Calculated properties

A substitutional silver impurity at the germanium site (Ag_Ge) in K2MnGeF6 (R-3, No. 148) (1-in-4 replacement) was studied in CAM-B3LYP, where its net spin moment of the cell equals 19 μB and its largest spin moment on one atom equals 4.365 μB.
Nb substituting for W in WVO4 (P-421m) (25% Nb) was studied in SCAN (remark: doubtful: the cells may be in different spin or electronic states, so their differences needn't come from the stated change), where its net spin moment of the cell equals 11 μB.
Within r2SCAN+D3(BJ), a substitutional copper impurity at the silicon site (Cu_Si) in CdI2-type SiS2 (P-3m1, No. 164) (1-in-9 replacement) (remark: doubtful: the moment doesn't fit the electron count, so bands are partly filled on this k-mesh) is found to have a net spin moment of the cell of 0.594 μB and a largest spin moment on one atom of 0.182 μB.
A substitutional lithium impurity at the tantalum site (Li_Ta) in Ba2LaTaO6 (R-3, No. 148) (1-in-4 replacement) was studied in r2SCAN+D3(BJ)-ATM, where its net spin moment of the cell equals 4 μB and its largest spin moment on one atom equals 0.501 μB.
A neutral Mg-on-In antisite (site 1 of 2) in MgIn2GeO6 (R3) (40-atom cell) was studied in GGA-PBEsol (remark: doubtful: the moment doesn't fit the electron count, so bands are partly filled on this k-mesh), where its net spin moment of the cell equals 0.836 μB and its largest spin moment on one atom equals 0.075 μB.
Within r2SCAN+rVV10, the neutral hydrogen interstitial (H_i) in KLaIn2Cl6 (R3, No. 146) (supercell size: 30 atoms) is found to have a net spin moment of the cell of 1 μB and a largest spin moment on one atom of 0.123 μB.
A substitutional arsenic impurity at the tungsten site (As_W) in huanzalaite (MgWO4) (1-in-8 replacement) was studied in r2SCAN+D3(BJ)-ATM, where its net spin moment of the cell equals 1 μB and its largest spin moment on one atom equals 0.390 μB.
Within BEEF-vdW, a neutral vacant aluminum site (Vac_Al) (site 4 of 4) in InGaAl4P6 (P3m1, No. 156) (supercell size: 48 atoms) (remark: doubtful: the moment doesn't fit the electron count, so bands are partly filled on this k-mesh) is found to have a net spin moment of the cell of 1.224 μB and a largest spin moment on one atom of 0.267 μB.
A neutral vanadium-on-niobium antisite defect in Nb2VPd9 (P4/mmm, No. 123) (supercell size: 24 atoms) was studied in r2SCAN+D3(BJ) (remark: doubtful: the run may have ended in a false, metastable or unconverged electronic or spin state), where its net spin moment of the cell equals 6.858 μB and its largest spin moment on one atom equals 2.199 μB.
Within rVV10, a neutral vacant indium site (Vac_In) (site 1 of 6) in In3Se2S (P3m1, No. 156) (supercell size: 36 atoms) (remark: doubtful: the moment doesn't fit the electron count, so bands are partly filled on this k-mesh) is found to have a net spin moment of the cell of 0.556 μB and a largest spin moment on one atom of 0.065 μB.
Within HSE, a substitutional copper impurity at the palladium site (Cu_Pd) (site 3 of 7) in Fe3Pd13 (Amm2, No. 38) (1-in-26 replacement) (remark: doubtful) is found to have a net spin moment of the cell of 27.85 μB.
A neutral Hg vacancy (site 2 of 2) in MgCd2Hg2S5 (Imm2) (30-atom cell) was studied in r2SCAN+D4 (remark: doubtful: the moment doesn't fit the electron count, so bands are partly filled on this k-mesh), where its net spin moment of the cell equals 1.521 μB and its largest spin moment on one atom equals 0.194 μB.
Au substituting for Mo in ZnMoO4 (P2/c) (1 in 4) was studied in GGA-PBEsol, where its net spin moment of the cell equals 1 μB and its largest spin moment on one atom equals 0.256 μB.
Within r²SCAN, Ag substituting for K in Fr2KFeF6 (Fm-3m) (1 in 4) is found to have a net spin moment of the cell of 20 μB and a largest spin moment on one atom of 4.262 μB.
Within GGA-PBEsol, a substitutional sulfur impurity at the oxygen site (S_O) (site 1 of 2) in Sc2CoSnO6 (R3, No. 146) (1-in-24 replacement) is found to have a net spin moment of the cell of 12 μB and a largest spin moment on one atom of 2.521 μB.
A substitutional bismuth impurity at the germanium site (Bi_Ge) in Li2VGeO5 (P4/nmm, No. 129) (1-in-4 replacement) was studied in GGA-PBEsol, where its net spin moment of the cell equals 3 μB and its largest spin moment on one atom equals 0.561 μB.
The neutral copper interstitial (Cu_i) in NaO (P63/mmc, No. 194) (supercell size: 32 atoms) was studied in AM05, where its net spin moment of the cell equals 1 μB and its largest spin moment on one atom equals 0.254 μB.
A neutral vacant manganese site (Vac_Mn) (site 1 of 2) in Rb2Mn3S4 (C2/m, No. 12) (supercell size: 36 atoms) was studied in r²SCAN (remark: not the ground state), where its net spin moment of the cell equals 53 μB and its largest spin moment on one atom equals 4.345 μB.
A substitutional antimony impurity at the tellurium site (Sb_Te) in Mg2TeCl2 (R-3m, No. 166) (x_Sb = 14.3%) was studied in LDA (remark: doubtful: the moment doesn't fit the electron count, so bands are partly filled on this k-mesh), where its net spin moment of the cell equals 0.554 μB and its largest spin moment on one atom equals 0.217 μB.
Bi substituting for Si (site 3 of 6) in Sn3GeSi6 (Cm) (1 in 18) was studied in HSE (remark: doubtful), where its net spin moment of the cell equals 1 μB.
A neutral Ni vacancy in Sr4NiO6 (R-3c) (44-atom cell) was studied in r²SCAN, where its net spin moment of the cell equals 4 μB and its largest spin moment on one atom equals 0.518 μB.
Within r²SCAN, Mo substituting for Sb (3-fold site) in Sb2AsS2 (C2/m) (1 in 12) is found to have a net spin moment of the cell of 3 μB and a largest spin moment on one atom of 2.016 μB.
A substitutional indium impurity at the manganese site (In_Mn) (site 2 of 3) in CsMnCl3 (R3m, No. 160) (1-in-6 replacement) was studied in r²SCAN, where its net spin moment of the cell equals 5.999 μB and its largest spin moment on one atom equals 4.509 μB.
Within optB86b-vdW, Cu substituting for Ni in LiZrNiIn (F-43m) (1 in 8) (remark: doubtful) is found to have a net spin moment of the cell of 0.001 μB and a largest spin moment on one atom of 0.000 μB.
A substitutional iridium impurity at the silicon site (Ir_Si) (site 2 of 2) in SiO2 (C2/c, No. 15) (1-in-18 replacement) was studied in r2SCAN+D3(BJ) (remark: doubtful: the cell isn't fully relaxed), where its net spin moment of the cell equals 1 μB and its largest spin moment on one atom equals 0.396 μB.
Rh substituting for Bi in rhombohedral BiFeO3 (R3c) (1 in 8) was studied in r²SCAN, where its net spin moment of the cell equals 0.000 μB and its largest spin moment on one atom equals 3.885 μB.
The neutral hydrogen interstitial (H_i) in ZrTiGe2O8 (Cm, No. 8) (supercell size: 36 atoms) was studied in r²SCAN, where its net spin moment of the cell equals 1 μB and its largest spin moment on one atom equals 0.565 μB.
Ti substituting for V in CaVO2 (C2/m) (1 in 8) was studied in PBEsol+U (remark: doubtful: the moment doesn't fit the electron count, so bands are partly filled on this k-mesh), where its net spin moment of the cell equals 1.125 μB and its largest spin moment on one atom equals 2.361 μB.
Within r2SCAN+rVV10, a neutral vacant sulfur site (Vac_S) in Zr3SSe5 (P3m1, No. 156) (supercell size: 36 atoms) (remark: doubtful: the moment doesn't fit the electron count, so bands are partly filled on this k-mesh) is found to have a net spin moment of the cell of 1.718 μB and a largest spin moment on one atom of 0.221 μB.
Zn substituting for B in AlBNP (P3m1) (1 in 9) was studied in GGA-PBEsol (remark: doubtful), where its net spin moment of the cell equals 0.459 μB and its largest spin moment on one atom equals 0.023 μB.
A neutral Mg vacancy (6-fold site) in Mg2Ge3O8 (P63mc) (26-atom cell) was studied in BLYP, where its net spin moment of the cell equals 2 μB and its largest spin moment on one atom equals 0.314 μB.
Within GGA-PBEsol, a substitutional phosphorus impurity at the sulfur site (P_S) in LiTlSSe (C2, No. 5) (1-in-10 replacement) is found to have a net spin moment of the cell of 1 μB and a largest spin moment on one atom of 0.460 μB.